r2SCAN predicts that CoFe5(11-20) surface (space group P-3m1, trigonal) (5.9 Å slab) has an E_vac − EF of 4.9 eV.
r2SCAN+D3(BJ)-ATM predicts that Ag2ScY3(101) surface (space group P4/mmm, tetragonal) (6.8 Å slab) has an E_vac − EF of 3.3 eV.